DFT results

- Y5AsS4 (space group Immm): r2SCAN net magnetic moment μ 0.00 μ_B/atom
- tetragonal Au₄Pt₅ (space group I4/mmm): r2SCAN net magnetic moment μ 0.00 μ_B/atom
- Ag2ZnGa (space group Fm-3m): r2SCAN net magnetic moment μ 0.00 μ_B/atom
- cubic AlRu₂Sc (space group Fm-3m): r2SCAN net magnetic moment μ 0.00 μ_B/atom